Computed values

Formula	Space group	Case	Functional	Result
Nb2W5	C2/m	(010) biaxial strain, ε = -1%	DFT-PBEsol	maximum first-shell bond length around niobium 2.772 Å; lattice strain Δd/d_0 of the (010) planes 0.917 %
W4SSe7	Cm	+1.5% [100] uniaxial strain	r2SCAN+rVV10	energy difference ΔE with respect to the unstrained lattice 0.490 meV/atom; uniaxial stress σ (positive in tension) 0.580 GPa